Relaxed structures from a DFT study of these cases:
- B on Si's site with added H near the interface of SiO2 on Si(001)
- B on Si's site near the interface of SiO2 on Si(001)

They can include metastable forms and reference structures, such as a clean host or a free molecule. Learned potentials proposed many of the starting structures, and made any amorphous part.

A periodic cell (BH7O86Si165, charge -2), relaxed in HSE06:
259
Lattice="12.1738 0 0 0 12.1738 0 -0.3008 0.1299 29.8115" pbc="T T T"
O 0.964 8.332 0.029
O 5.977 6.083 0.124
Si 9.366 11.265 0.127
O 3.82 1.38 0.241
Si 2.459 8.956 0.419
O 10.434 10.126 0.513
Si 2.269 0.926 0.571
Si 4.487 5.561 0.647
Si 5.3 1.917 0.717
Si 7.463 6.627 0.694
Si 11.722 7.688 0.657
Si 7.126 10.573 0.655
Si 11.91 3.915 0.772
Si 9.562 3.301 0.928
O 9.855 0.344 1.003
Si 2.327 10.983 1.706
Si 3.518 7.345 1.836
Si 10.912 9.443 1.948
Si 6.118 0.08 1.95
Si 1.12 2.436 1.977
Si 12.1 5.88 2.009
Si 7.207 8.596 1.955
Si 4.824 3.741 2.076
Si 8.413 4.979 2.062
Si 9.658 1.404 2.238
Si 0.521 10.417 3.191
Si 4.177 11.561 3.169
Si 2.925 3.145 3.334
Si 1.768 6.646 3.278
Si 5.324 8.014 3.256
Si 6.639 4.289 3.427
Si 10.248 5.561 3.41
Si 9.043 9.097 3.352
Si 7.807 0.691 3.457
Si 11.582 1.777 3.465
Si 3.546 1.223 4.581
Si 1.129 8.55 4.565
Si 4.752 9.805 4.649
Si 10.873 3.676 4.705
Si 2.365 4.921 4.739
Si 5.988 6.184 4.655
Si 8.443 10.964 4.69
Si 12.124 12.109 4.746
Si 7.2 2.485 4.806
Si 9.65 7.347 4.782
Si 1.78 0.612 6.037
Si 5.329 1.836 6.041
Si 11.522 7.972 6.036
Si 2.931 9.158 5.994
Si 6.595 10.372 6.029
Si 9.061 3.075 6.092
Si 0.517 4.305 6.057
Si 4.201 5.534 6.056
Si 7.794 6.741 6.073
Si 10.259 11.557 6.069
Si 9.662 1.232 7.414
Si 1.138 2.458 7.383
Si 4.772 3.68 7.397
Si 8.418 4.906 7.421
Si 12.096 6.133 7.401
Si 3.567 7.356 7.397
Si 7.203 8.565 7.425
Si 10.876 9.752 7.435
Si 2.356 10.967 7.399
Si 5.981 12.195 7.399
Si 7.816 0.642 8.752
Si 11.487 1.861 8.756
Si 2.952 3.081 8.754
Si 6.595 4.273 8.773
Si 10.257 5.526 8.752
Si 1.748 6.722 8.755
Si 5.389 7.946 8.783
Si 9.039 9.148 8.79
Si 0.526 10.389 8.77
Si 4.168 11.571 8.769
Si -0.08 0.05 10.12
Si 3.556 1.248 10.106
Si 7.22 2.459 10.135
Si 10.878 3.702 10.109
Si 2.365 4.901 10.125
Si 5.987 6.1 10.142
Si 9.63 7.303 10.148
Si 1.123 8.541 10.102
Si 4.776 9.761 10.142
Si 8.427 11.001 10.118
Si 1.737 0.651 11.479
Si 5.378 1.849 11.47
Si 9.053 3.104 11.481
Si 0.544 4.283 11.469
Si 4.17 5.506 11.524
Si 7.813 6.669 11.528
Si 11.478 7.916 11.462
Si 2.936 9.127 11.467
Si 6.597 10.414 11.483
Si 10.253 11.639 11.465
Si 9.686 1.309 12.846
Si -0.04 6.101 12.83
Si 7.174 8.55 12.787
Si 10.839 9.768 12.753
Si 2.369 10.971 12.775
Si 1.155 2.478 12.857
Si 4.775 3.653 12.852
Si 3.51 7.328 12.885
Si 5.953 12.22 12.86
Si 8.448 4.856 12.951
Si 8.996 9.19 14.096
Si 0.516 10.333 14.06
Si 7.817 0.745 14.153
Si 11.494 1.943 14.241
Si 2.978 3.059 14.237
Si 10.382 5.453 14.225
Si 5.361 7.988 14.175
Si 4.086 11.681 14.205
Si 6.56 4.209 14.29
Si 1.731 6.635 14.304
Si 9.729 7.389 15.399
Si 8.391 11.058 15.414
Si -0.074 12.156 15.389
Si 5.956 6.16 15.491
Si 1.078 8.555 15.519
Si 4.768 9.835 15.509
Si 11.131 3.758 15.747
Si 2.342 4.797 15.722
Si 3.552 1.398 15.846
Si 7.182 2.38 15.762
Si 7.952 6.573 16.619
Si 10.318 11.403 16.691
Si 1.787 0.151 16.801
H 3.422 2.621 16.817
Si 8.986 3.554 16.821
Si 11.288 8.434 16.832
Si 2.843 9.397 16.798
Si 6.466 10.919 16.752
Si 5.585 1.008 17.015
Si 4.251 5.566 16.982
B 0.783 4.348 17.064
O 8.338 5.052 17.065
O 10.755 9.918 17.235
O 2.318 10.854 17.309
O 0.453 5.64 17.555
H 4.831 4.432 17.762
H 10.063 0.101 17.868
O 7.86 7.579 17.908
O 1.049 3.428 18.122
O 3.096 8.47 18.146
O 6.912 10.12 18.135
O 1.208 0.806 18.182
O 11.438 7.763 18.311
O 9.221 3.103 18.396
Si 4.146 7.311 18.602
Si 11.77 6.251 18.752
Si 7.041 8.647 18.781
Si 1.562 2.172 18.958
O 10.386 5.453 18.954
O 5.551 8.057 18.96
Si 4.587 1.346 19.191
O 3.165 2.16 19.283
Si 9.648 4.158 19.546
O 4.335 12.024 19.835
O 0.408 6.28 20.142
O 3.713 6.744 20.105
O 5.588 2.135 20.214
O 7.84 8.812 20.183
O 0.745 2.06 20.378
O 8.378 4.681 20.384
O 10.667 3.423 20.53
H 2.126 11.017 20.619
O 6.062 5.741 20.798
H 2.385 7.93 21.002
O 10.585 0.876 21.124
O 7.981 1.451 21.085
Si 11.517 2.22 21.136
O 8.721 11.14 21.133
Si 3.461 11.406 21.062
Si 4.687 6.374 21.356
Si 6.538 2.033 21.502
Si 7.268 4.934 21.494
Si 8.12 9.687 21.503
Si 9.111 0.44 21.636
Si 0.527 6.932 21.597
O 1.702 8.033 21.672
O 4.205 10.118 21.709
O 11.324 7.651 22.029
O 6.742 3.525 22.096
O 3.347 0.351 22.236
O 5.033 7.7 22.207
O 3.99 5.248 22.287
O 6.725 9.797 22.303
O 9.192 9.021 22.496
O 0.78 5.698 22.618
Si 5.234 9.256 22.581
O 5.862 1.105 22.663
O 11.772 2.646 22.687
O 7.777 5.826 22.754
Si 4.335 1.151 23.215
O 3.886 2.696 23.183
O 9.964 4.563 23.202
Si 10.388 8.225 23.19
O 9.044 0.531 23.259
Si 3.871 4.252 23.548
Si 11.01 3.505 23.818
Si 8.951 5.642 23.844
Si 1.075 5.319 24.142
O 9.738 7.029 24.077
O 11.268 9.137 24.212
O 5.003 9.425 24.19
O 2.461 4.531 24.269
O 11.307 0.239 24.472
Si 9.858 0.938 24.579
O 5.039 4.54 24.643
O 4.244 0.478 24.7
O 10.119 2.52 24.739
O -0.08 4.323 24.699
O 1.139 6.668 25.015
O 1.698 12.003 24.975
O 4.79 7.065 25.165
O 8.394 5.121 25.265
Si 5.43 8.516 25.459
O 7.053 8.501 25.634
Si 0.223 12.151 25.616
Si 3.087 0.113 25.767
Si 4.939 5.614 25.845
Si 11.176 9.364 25.817
O 9.078 0.453 25.891
O 9.589 9.411 26.105
O -0.244 10.734 26.285
Si 1.123 7.37 26.462
O 2.259 8.521 26.505
O 0.317 1.295 26.596
O 11.869 8.127 26.62
Si 8.076 9.271 26.632
Si 7.752 5.081 26.737
O 6.276 5.728 26.732
O 3.296 11.011 26.733
O 2.908 1.393 26.752
O 3.685 5.212 26.76
O 7.475 10.765 26.818
O 4.808 8.997 26.88
O 7.47 3.565 27.203
Si 8.3 12.106 27.184
Si 3.311 9.487 27.259
Si 1.557 1.92 27.48
O 1.748 3.543 27.633
O 1.398 6.199 27.568
O 7.302 1.052 27.76
Si 2.485 4.998 27.808
O 8.717 5.898 27.756
O 8.171 8.486 28.039
Si 7.298 2.526 28.419
O 9.331 11.728 28.369
Si 8.732 7.162 28.803
O 3 9.391 28.846
O 1.279 1.215 28.91
H -0.172 4.277 29.171
H 6.04 10.489 29.223
O 5.902 2.59 29.254
O 3.169 5.173 29.267
O 10.257 7.43 29.343
O 8.56 2.828 29.371

A periodic cell (BH7O86Si165, charge +2), relaxed in HSE06:
259
Lattice="12.1738 0 0 0 12.1738 0 -0.3008 0.1299 29.8115" pbc="T T T"
O 0.975 8.328 0.039
O 5.987 6.084 0.131
Si 9.375 11.258 0.141
O 3.824 1.379 0.268
Si 2.47 8.949 0.419
O 10.427 10.099 0.519
Si 2.273 0.922 0.572
Si 4.498 5.561 0.641
Si 5.307 1.915 0.719
Si 7.474 6.628 0.687
Si 11.735 7.681 0.654
Si 7.13 10.573 0.653
Si 11.91 3.912 0.768
Si 9.565 3.29 0.926
O 9.878 0.311 1.05
Si 2.329 10.98 1.708
Si 3.525 7.34 1.839
Si 6.121 0.075 1.953
Si 1.117 2.435 1.977
Si 12.104 5.875 2.012
Si 7.209 8.596 1.952
Si 10.914 9.432 1.951
Si 4.828 3.743 2.077
Si 8.418 4.976 2.058
Si 9.66 1.401 2.247
Si 0.521 10.42 3.185
Si 4.177 11.56 3.165
Si 2.926 3.148 3.325
Si 1.77 6.647 3.274
Si 5.328 8.014 3.252
Si 6.643 4.291 3.424
Si 10.248 5.564 3.407
Si 9.04 9.097 3.352
Si 7.803 0.692 3.461
Si 11.583 1.788 3.471
Si 3.544 1.225 4.571
Si 1.127 8.554 4.557
Si 4.75 9.805 4.644
Si 10.871 3.686 4.707
Si 2.363 4.922 4.733
Si 5.988 6.186 4.654
Si 8.439 10.964 4.689
Si 12.119 12.112 4.74
Si 7.196 2.488 4.804
Si 9.647 7.35 4.78
Si 1.776 0.618 6.022
Si 5.322 1.839 6.032
Si 4.197 5.536 6.046
Si 11.519 7.982 6.027
Si 2.925 9.164 5.984
Si 6.588 10.371 6.024
Si 9.056 3.082 6.087
Si 0.516 4.315 6.052
Si 7.793 6.742 6.071
Si 10.252 11.565 6.062
Si 9.653 1.24 7.406
Si 1.134 2.463 7.367
Si 4.76 3.681 7.386
Si 8.415 4.91 7.421
Si 12.09 6.146 7.392
Si 3.555 7.357 7.384
Si 7.192 8.565 7.423
Si 10.873 9.764 7.427
Si 2.346 10.976 7.384
Si 5.967 12.195 7.387
Si 7.802 0.647 8.735
Si 11.484 1.872 8.736
Si 2.943 3.084 8.743
Si 10.257 5.534 8.745
Si 1.737 6.734 8.747
Si 6.582 4.282 8.76
Si 5.369 7.951 8.774
Si 9.034 9.152 8.773
Si 0.52 10.408 8.761
Si 4.152 11.577 8.756
Si -0.085 0.077 10.11
Si 3.543 1.252 10.095
Si 7.189 2.462 10.112
Si 10.889 3.708 10.093
Si 2.349 4.906 10.106
Si 5.95 6.094 10.131
Si 9.625 7.313 10.135
Si 1.113 8.56 10.087
Si 4.748 9.767 10.128
Si 8.411 11.007 10.094
Si 9.046 3.108 11.43
Si 11.47 7.942 11.446
Si 6.58 10.415 11.446
Si 10.249 11.636 11.431
Si 1.731 0.67 11.484
Si 5.356 1.859 11.467
Si 0.549 4.282 11.472
Si 4.131 5.509 11.524
Si 7.779 6.716 11.486
Si 2.915 9.13 11.465
Si 10.825 9.789 12.742
Si 5.975 0.055 12.828
Si 9.625 1.308 12.79
Si -0.017 6.124 12.794
Si 7.14 8.573 12.774
Si 2.307 10.97 12.769
Si 1.183 2.498 12.894
Si 4.718 3.652 12.859
Si 8.366 4.847 12.854
Si 3.48 7.331 12.887
Si 10.296 5.59 14.08
Si 8.953 9.265 14.057
Si 0.474 10.337 14.09
Si 4.123 11.553 14.117
Si 7.808 0.764 14.168
Si 11.499 1.845 14.182
Si 6.521 4.24 14.239
Si 5.33 8.005 14.167
Si 1.704 6.666 14.332
Si 2.993 3.034 14.362
Si 10.583 3.662 15.314
Si 9.683 7.467 15.341
Si 8.357 11.084 15.446
Si 5.914 6.156 15.457
Si -0.14 12.127 15.462
Si 3.572 1.089 15.607
Si 1.045 8.57 15.564
Si 4.728 9.802 15.561
Si 7.011 2.405 15.712
Si 2.411 4.865 15.76
Si 7.865 6.747 16.527
Si 1.764 0.149 16.802
Si 8.771 3.501 16.826
Si 11.238 8.423 16.839
Si 6.413 10.942 16.756
Si 10.255 11.382 16.775
Si 2.796 9.405 16.866
Si 5.489 1.02 17.009
Si 4.304 5.592 17.039
O 8.428 5.211 17.187
O 10.704 9.888 17.286
B 1.216 4.501 17.396
O 2.274 10.871 17.375
O 0.319 5.504 17.576
H 4.818 4.381 17.747
O 7.819 7.711 17.826
H 9.166 5.459 17.862
H 10.016 12.245 17.959
O 1.265 0.972 18.109
O 3.067 8.441 18.175
O 6.861 10.211 18.165
O 1.349 3.56 18.347
O 11.314 7.654 18.275
O 9.113 3.081 18.359
Si 4.156 7.332 18.667
Si 11.649 6.18 18.788
Si 7.023 8.735 18.803
O 10.223 5.367 18.88
O 5.55 8.101 18.954
Si 1.703 2.163 19.092
Si 4.678 1.26 19.26
O 3.295 2.13 19.329
Si 9.617 4.009 19.607
O 4.377 11.943 19.838
O 3.747 6.714 20.13
O 5.751 2.027 20.185
O 0.246 6.147 20.167
O 7.872 8.84 20.159
O 0.849 1.983 20.449
O 10.805 3.306 20.356
O 8.402 4.542 20.469
H 2.146 11.019 20.618
O 6.1 5.697 20.783
H 2.385 7.807 20.967
O 8.729 11.149 21.12
Si 3.487 11.35 21.095
O 10.656 0.826 21.159
O 8.098 1.496 21.151
Si 11.59 2.153 21.173
Si 4.734 6.329 21.391
O 1.605 8.03 21.482
Si 8.134 9.699 21.515
Si 6.613 1.982 21.555
Si 7.261 4.884 21.556
Si 0.477 6.894 21.599
Si 9.173 0.411 21.691
O 4.192 10.037 21.71
O 11.281 7.604 22.029
O 6.707 3.486 22.135
O 3.412 0.322 22.233
O 5.086 7.662 22.209
O 4.029 5.198 22.289
O 6.72 9.797 22.268
O 9.199 9.021 22.489
O 0.839 5.696 22.61
Si 5.251 9.222 22.603
O 5.915 1.034 22.666
O 11.786 2.696 22.669
O 7.777 5.803 22.772
Si 4.388 1.11 23.244
O 3.955 2.657 23.171
O 9.974 4.575 23.188
Si 10.382 8.22 23.211
O 9.092 0.467 23.299
Si 3.905 4.206 23.569
Si 11.016 3.523 23.832
Si 8.957 5.635 23.873
Si 1.115 5.309 24.148
O 9.717 7.034 24.093
O 2.473 4.469 24.244
O 11.289 9.127 24.197
O 5.03 9.402 24.198
O 11.362 0.256 24.469
Si 9.904 0.922 24.614
O 4.288 0.448 24.719
O 10.127 2.517 24.715
O -0.07 4.343 24.694
O 5.062 4.521 24.655
O 1.208 6.659 25.007
O 1.747 11.989 24.983
O 4.82 7.047 25.158
O 8.412 5.092 25.278
Si 5.46 8.495 25.478
O 7.082 8.491 25.632
Si 0.269 12.142 25.62
Si 11.204 9.355 25.812
Si 3.125 12.272 25.795
O 9.132 0.457 25.927
Si 4.96 5.603 25.857
O 9.617 9.401 26.093
O -0.215 10.724 26.271
Si 1.157 7.362 26.46
O 2.287 8.515 26.514
O 0.353 1.287 26.595
O 11.896 8.109 26.595
Si 8.106 9.265 26.63
O 6.295 5.721 26.742
O 2.942 1.386 26.766
Si 7.766 5.066 26.756
O 3.694 5.203 26.754
O 7.509 10.759 26.813
O 3.335 11 26.759
O 4.836 8.974 26.894
O 7.48 3.551 27.212
Si 8.322 12.101 27.199
Si 3.341 9.472 27.274
Si 1.585 1.914 27.484
O 1.767 3.535 27.638
O 1.412 6.189 27.566
O 7.307 1.037 27.763
Si 2.499 4.991 27.807
O 8.736 5.885 27.766
O 8.199 8.484 28.039
Si 7.302 2.509 28.423
O 9.344 11.732 28.393
Si 8.751 7.157 28.799
O 1.292 1.211 28.915
O 3.024 9.375 28.862
H -0.159 4.279 29.173
H 6.039 10.49 29.225
O 5.908 2.58 29.261
O 3.183 5.173 29.268
O 10.274 7.418 29.349
O 8.562 2.805 29.383
